* Ti3N (P6322): r2SCAN+SOC D(E) averaged from about 0.2 eV below to about 0.2 eV above E_F 0.475 states/eV per atom
* AgZn2AlSO3 (Cm): PBEsol formation energy from the elements -1.39 eV per atom
* TaNi5 (C2/m): MACE-MPA-0 (machine-learned potential) compression modulus 209 GPa
* 3R-tungsten disulfide, -2.4% [1-100] uniaxial strain: HLE17 calculated smallest direct gap 1.939 eV [measured: unstrained WS2 (3R, R3m): smallest direct gap 2.06 eV (77 K, A exciton transition energy, exciton binding not added)]
* B2 ScIr: r²SCAN longitudinal sound speed in the polycrystalline material 4.674 km s⁻¹, polycrystalline transverse sound velocity 2.216 km s⁻¹, elastic Debye temperature θ_D 290.6 K
* PdTe2 (P-3m1): PET-OMat-S (machine-learned potential) (remark: without LO-TO splitting) highest-frequency Γ mode without LO–TO splitting 177 cm⁻¹
* Sc2PbTiO6 (R3): r2SCAN+rVV10 directionally averaged hole effective mass (harmonic mean) 6.574 m₀
* magnesium tantalate (MgTa2O6) (C2/m): PBEsol (remark: without LO-TO splitting) highest-frequency Γ mode without LO–TO splitting 853 cm⁻¹
* Sr2OPo (P4/nmm): r²SCAN (remark: doubtful: two programs disagree under PBEsol) birefringence (n_e − n_o) -0.117
* Mg2CuInS4 (I-42m): LDA (remark: doubtful) directionally averaged hole effective mass (harmonic mean) 0.581 m₀
* Al6NP5 (P3m1): optB88-vdW (remark: doubtful: it includes the strain energy of another functional's geometry) formation energy from the elements -0.75 eV per atom
* NaAuH2 (R-3m): HSE06 formation energy from the elements -0.20 eV per atom